Calculated properties

At the DFT-r2SCAN level, the (010) face of Co2Si-type Pd2Sn (thickness t = 6.5 Å) shows a surface energy σ of 1.2 J m-2.
According to DFT-PBEsol, the (010) face of BaMgAl2Si [Imm2, orthorhombic] (thickness t = 9.2 Å) has a surface energy σ of 0.9 J m-2.
At the DFT-HSE06 level, the (001) surface of VPd2NiGe2 [P-4m2] (13.3 Å film) (remark: doubtful: it includes the strain energy of another functional's geometry) shows a surface energy σ of 0.8 J m-2.
At the EAM (force field) level, the (110) face of Pt2Au [I4/mmm, tetragonal] (thickness t = 7.9 Å) shows a surface energy σ of 1.1 J m-2.
According to DFT-r2SCAN, the (100) face of ScB4 [P4/mbm, tetragonal] (thickness t = 3.5 Å) has a surface energy σ of 2.0 J m-2.
According to HISS, the (100) face of Ti8Ir2Ga [C2/m, monoclinic] (thickness t = 11.3 Å) (remark: doubtful: it includes the strain energy of another functional's geometry) has a surface energy σ of 2.7 J m-2.
According to DFT-r2SCAN, the (010) surface of Cd4ZnS4Te [Imm2] (8.3 Å film) has a surface energy σ of 0.4 J m-2.
According to DFT-PBEsol, the (100) surface of WTiSiGe3 [C2] (6.3 Å film) has a surface energy σ of 1.7 J m-2.